First-principles data

PET-OMat-S (machine-learned potential) run on Ni7Al (No. 139) finished: volume = 11.0 Å³ per atom
r2SCAN+D3(BJ)-ATM run on RbIF6 (No. 148) finished: mean electron mass = 2.52 electron masses
r2SCAN+rVV10 run on CuAgCoBr4 (No. 82) finished: volume = 26.5 Å³ per atom
rev-vdW-DF2 run on 2H-tantalum diselenide, shear strain of +3.38% between the [1-100] and [0001] directions finished: lowest optical phonon at the zone centre (negative if imaginary) = 15.58 cm⁻¹
MACE-MPA-0 (machine-learned potential) run on rock-salt PbSe (Fm-3m), +4.5% shear strain between [110] and [001] finished: energy relative to the unstrained cell = 2.735 meV/atom, shear stress = 0.644 GPa
r2SCAN run on Cs2LaBiTe4 (P2/m) finished: mean distance from the Te site to its 3 nearest neighbours = 3.226 Å
rSCAN run on fcc ruthenium metal finished: density of states within about 0.4 eV of the Fermi level = 1.073 states/eV per atom
r2SCAN+D4 run on Ga2AlBP4 (No. 38), [010] axis strained uniaxially by -4.5% (remark: doubtful) finished: mean electronic relative permittivity = 9.298, long-wavelength refractive index (mean over directions) = 3.049